crystal; space group; functional; one-dimensional r.m.s. amplitude of vibration of calcium atoms at 298 K [Å]; one-dimensional r.m.s. amplitude of vibration of vanadium atoms at 298 K [Å]; one-dimensional r.m.s. amplitude of vibration of oxygen atoms at 298 K [Å]
Ca2 O3 V1; P-3m1; r2SCAN+U; 0.066; 0.062; 0.071